Computed values

Calculations on rhombohedral AlInAs2 [#160] with r2SCAN+rVV10 and r2SCAN (remark: signs depend on the cell's orientation) yield a piezoelectric stress coefficient (e15) of 0.04 C/m², a piezoelectric stress coefficient (e22) of 0.04 C/m², a piezoelectric stress coefficient (e31) of 0.01 C/m² and a piezoelectric stress coefficient (e33) of -0.01 C/m².
Calculations on Cu2SO4 [C2/c] (at 300 K) with r²SCAN yield a frequency below which heat is carried (50%) of 47 cm-1 and a frequency below which heat is carried (90%) of 268 cm-1.
With HSE06+SOC, we obtain for valence-band holes in borcarite (Ca4Mg[B4O6(OH)6](CO3)2) (remark: The holes are so heavy that they may hop rather than move in bands, which the calculation assumes) a Seebeck coefficient at 300 K (doping 1e+18 per cm³) of 709 μV/K, a Seebeck coefficient at 300 K (doping 1e+19 per cm³) of 511 μV/K, a Seebeck coefficient at 300 K (doping 1e+20 per cm³) of 312 μV/K and a Seebeck coefficient at 300 K (doping 1e+21 per cm³) of 116 μV/K.
With r²SCAN, we obtain for cubic GaNiNb [#216] (remark: without LO-TO splitting) a highest zone-center phonon of 272 cm⁻¹.